Computed values

According to DFT (PBE), Zr4Al3 (P6/mmm) has a bulk modulus B0 of 108 GPa.
According to DFT (r2SCAN), K2NiF4-type Ba2ZrS4 has a bulk modulus B0 of 60 GPa.
According to DFT (PBE), Os (P63/mmc, no. 194) has a bulk modulus B0 of 400 GPa. Experiment gives it a bulk modulus of 411 GPa (hcp).
According to DFT (r2SCAN), TiMnP (P-62m) has a bulk modulus B0 of 131 GPa.
At the DFT (r2SCAN) level, BaCdBiSb (I4/mmm, no. 139) shows a bulk modulus B0 of 36 GPa.
At the DFT (r2SCAN) level, D03 YMg3 (Fm-3m) shows a bulk modulus B0 of 43 GPa.
According to DFT (r2SCAN), Co5Ni4Be11 (P4/mmm, no. 123) has a bulk modulus B0 of 200 GPa.
At the DFT (r2SCAN) level, KPtSb (P63/mmc) shows a bulk modulus B0 of 43 GPa.
According to r2SCAN+rVV10, BaZr2N3I (P4/nmm, no. 129) has a bulk modulus B0 of 54 GPa.
At the DFT (r2SCAN) level, NaBaAlF6 (F-43m, no. 216) shows a bulk modulus B0 of 62 GPa.
At the DFT (PBE) level, CrV4N5 (P-6m2, no. 187) shows a bulk modulus B0 of 337 GPa.
According to DFT (r2SCAN), YNiBi2 (P4/nmm, no. 129) has a bulk modulus B0 of 71 GPa.